First-principles data

DFT-r2SCAN predicts that La3YTi4O14 (R-3m) has a nearest neighbours (Ti–O) of 1.98 Å, a nearest neighbours (Y–O) of 2.13 Å and a nearest neighbours (La–O) of 2.28 Å.
DFT-r2SCAN gives Fe₂PdAu (P4/mmm, No. 123) a nearest neighbours (Fe–Fe) of 2.71 Å and a nearest neighbours (Pd–Au) of 2.71 Å.
DFT-r2SCAN gives Ni2PtIn (I-4m2) a nearest neighbours (Ni–In) of 2.70 Å, a nearest neighbours (Ni–Ni) of 2.70 Å and a nearest neighbours (Ni–Pt) of 2.70 Å.
DFT-r2SCAN predicts that Ba2Y3Sn4 (P21/c) has a nearest neighbours (Sn–Sn) of 3.00 Å, a nearest neighbours (Y–Sn) of 3.14 Å and a nearest neighbours (Ba–Sn) of 3.49 Å.